Computed values

crystal & symmetry & case & functional & remark & result \\
\hline
ScTe (scandium monotelluride) & P4/nmm, tetragonal & neutral tellurium self-interstitial, 32-atom supercell, Sc-rich conditions & optB88-vdW & doubtful: it includes the strain energy of another functional's geometry & E_form 4.70 eV \\
Al2CaSe4 & - & (100) thin film, ca. 7 Å thick, in the ordered crystal's own setting, outermost Se sites occupied by S & r2SCAN meta-GGA & - & conduction band minimum below the vacuum level 2.83 eV \\
AlIn5P4As2 & Pm, monoclinic & mercury substitutional on aluminum, sublattice concentration 1/4 & HSE06 hybrid DFT & - & substitution energy E_sub 2.45 eV \\
Bi3SbS2Se4 & Pm, monoclinic & - & DD-r²SCANH & - & calculated E_g 1.04 eV \\
Ti4NO & I4_1md, tetragonal & - & SevenNet-0 (machine-learned potential) & without LO-TO splitting & highest optical phonon frequency at Γ 466 cm-1 \\
ordered Ta0.25Nb0.75Ru & P4/mmm, tetragonal & (110)-oriented surface, 4.3 Å thin film & r2SCAN meta-GGA & - & work function φ 4.38 eV \\
AuCuCs2Cl2Br4 & I4/mmm, tetragonal & - & PET-MAD-S 1.6+D3(BJ) (machine-learned potential) & - & G_VRH 10.35 GPa; polycrystalline Young's modulus (Hill) 26.15 GPa; elastic stiffness constant C11 35.94 GPa; elastic stiffness constant C12 17.01 GPa; elastic stiffness constant C13 7.16 GPa; elastic stiffness constant C33 33.24 GPa \\
post-perovskite MgGeO3 & Cmcm & Co substituting for Mg, 1 in 6 & HSE06 hybrid DFT & - & unit cell dimension a 2.810 Å; b lattice parameter 9.378 Å; cell parameter along the c axis 6.926 Å; average of the 8 shortest interatomic distances from the doping site 2.258 Å; ΔV/V (per-atom volumes) 0.662 % \\
Ga2IrTi5 & I4/mmm, tetragonal & (100)-oriented surface, 4.5 Å thin film & MS1 & - & calculated E_g 0.00 eV \\
ordered In0.25Al0.75As0.25Sb0.75 & Amm2, orthorhombic & neutral aluminum-site vacancy (next to 1 As and 3 Sb), 32-site supercell, all Δμ = 0 relative to the elemental phases & HSE06 hybrid DFT & doubtful: it includes the strain energy of another functional's geometry & E_form 3.69 eV \\
ScAsS3 & Pnma, orthorhombic & bismuth substitutional on arsenic, sublattice concentration 1/8 & DFT-LDA & doubtful: it includes the strain energy of another functional's geometry & substitution energy E_sub -0.52 eV \\
Ni2V3 & I4/mmm, tetragonal & - & rMS-RPBEl & - & density of states within about 0.2 eV of the Fermi energy 0.895 states/eV per atom \\